First-principles data

Compound; System; Method; Remark; Infrared intensity (per cell, field normal to the surface) [km/mol]
H–Si(100)(2×1) with one Si–H bond per dimer atom; band of the symmetric C-H stretch of CH3 bonded to Al (2 modes per cell) at the reacting site after the step Si-H* + AlMe3 → Si-AlMe2* + CH4, lateral cell size 1.2 nm²; rev-vdW-DF2; "not checked against measurements; the product may have lower forms"; 3.5
low-cristobalite SiO2(101) (NH2 coverage: 4.9 nm⁻²); band of the antisymmetric C-H stretch of CH3 bonded to Si (6 modes per cell) at the reacting site after the step N-H* + SiMe3(NMe2) → N-SiMe3* + HNMe2, lateral cell size 1.6 nm²; rev-vdW-DF2; "not checked against measurements; one of several forms of this termination; the product may have lower forms"; 21